compound & space group & case & method & remark & result \\
\hline
Ba$_4$GeIn$_2$Mg$_2$Si$_3$ & #42 & neutral Ge-on-Mg antisite (GeMg) (next to 1 Ge and 2 Si), supercell of 24 atoms & r2SCAN meta-GGA & - & density of states within about 0.4 eV of the Fermi energy 0.347 states/eV per atom \\
NbO$_4$V & #109 & neutral Nb vacancy (Vac$_{Nb}$), supercell of 36 atoms & r2SCAN meta-GGA & - & density of states within about 0.4 eV of the Fermi energy 0.085 states/eV per atom; spin polarization P close to the Fermi level 98.78 %; M$_{tot}$ per cell 7 μ_B; max. atomic spin moment m$_s$ 1.457 μ_B \\
β-strontium disilicide & - & - & r2SCAN meta-GGA & - & density of states within about 0.4 eV of the Fermi energy 0.282 states/eV per atom \\
Ag$_3$In$_4$ & #38 & Cd-on-In substitution (CdIn) (11-fold site), doped with 6.25% cadmium & DFT-LDA & - & density of states within about 0.4 eV of the Fermi energy 0.321 states/eV per atom \\
MoPt$_2$W & #25 & - & DFT (PBEsol) & - & density of states within about 0.4 eV of the Fermi energy 0.650 states/eV per atom; isotropic shear modulus μ (Hill approximation) 159.5 GPa; Hill-averaged Young's modulus 409.3 GPa; Poisson's ratio (Voigt–Reuss–Hill average) 0.283 \\
Sn2S2SeTe & P1 & - & optB88-vdW & - & density of states within about 0.4 eV of the Fermi energy 0.171 states/eV per atom \\
Ge$_2$SSe$_3$ & - & 2D slab & DFT (PBEsol) & - & density of states within about 0.4 eV of the Fermi energy 0.264 states/eV per atom \\
Ga8PN5As2 & Imm2 & - & DFT (PBE) & - & density of states within about 0.4 eV of the Fermi energy 0.089 states/eV per atom \\
AsAuCu$_2$Se$_4$ & #111 & - & DFT-LDA & - & density of states within about 0.4 eV of the Fermi energy 0.553 states/eV per atom \\
Re3MoO12 & Im-3m & - & DFT-LDA & doubtful & density of states within about 0.4 eV of the Fermi energy 0.174 states/eV per atom \\
Al$_2$CuMg & #63 & Au-on-Cu substitution (AuCu), 1 of 8 replaced & DFT (PBEsol) & - & density of states within about 0.4 eV of the Fermi energy 0.270 states/eV per atom \\
Hf$_2$N$_3$Zr$_2$ & #160 & W-on-Hf substitution (WHf) (6-fold site), 1 of 8 replaced & r2SCAN meta-GGA & doubtful & density of states within about 0.4 eV of the Fermi energy 0.461 states/eV per atom \\